Crystal  Space group  Case  Functional  Result
Sn2ZrS6  C2/m  -  r²SCAN+D3(BJ)  lattice parameter a 19.14 Å; b-axis length 3.657 Å; lattice constant c 5.924 Å; calculated density 4.175 g/cm³; average distance from each atom to its closest neighbor 2.559 Å; lattice angle β of the conventional cell 91.17 deg
ZnMgTe2  R3m  -  DFT (PBEsol)  lattice parameter a 4.404 Å; lattice constant c 21.84 Å; calculated density 4.683 g/cm³; average distance from each atom to its closest neighbor 2.669 Å; mean separation ⟨d⟩ between zinc and its 4 closest neighbors 2.663 Å
Ge3N4  I-43d  O-for-N substitution, 1/16 substitution  DFT (PBEsol)  lattice parameter a 6.876 Å; avg. dopant–NN distance (3 neighbors) 1.935 Å; relative change in mean atomic volume 1.717 %
Mg3Cu5  C222  -  DFT (PBEsol)  lattice parameter a 5.282 Å; b-axis length 7.897 Å; lattice constant c 5.324 Å